First-principles data

Q: What does PBEsol ΔSCF on r2SCAN+rVV10 geometries give for a surface O atom (bonded to Si, and to Hf of the adsorbate; 0.3 Å below the adsorbate-free surface's top heavy atom) beside the adsorbed product of the step O-Hf(NEt2)3* + H2O → O-Hf(NEt2)2(OH)* + HNEt2 (earlier: Hf(NEt2)4 binds at O-H and loses NEt2 as HNEt2) on (101) surface of α-cristobalite SiO2 with a single-silanol density of 4.9 nm⁻² (0.61 nm⁻² coverage) (remark: its lab check passed, but had no case like this; the product may have lower forms)?
A: The O 1s core-level binding energy (CLBE, from the surface's pre-adsorption vacuum level, aligned to one measured peak) is 536.42 eV and the ΔBE(O 1s) vs. the substrate peak is -1.53 eV.